DFT results

With HISS, we obtain for the Pd4Au3(010) surface (space group Immm, no. 71) (7.9 Å film) a calculated E_gap of 0.0 eV.

With r2SCAN, we obtain for Pt5GeP (space group P4/mmm) a density of states within about 0.4 eV of the Fermi energy of 0.422 states/eV per atom.